Calculated properties

crystal & symmetry & theory & elastic modulus C44 [GPa] & max. Γ phonon freq. (computed cell) [cm⁻¹] & ν_VRH & v_L (polycrystal) [km/s] & v_t (polycrystal) [km/s] & θ_D from elastic constants [K] \\
\hline
YZn2Al2 & P4/nmm & PET-MAD-S 1.6 (machine-learned potential) & 42.59 & 351.7 & 0.278 & 5.277 & 2.926 & 368.8 \\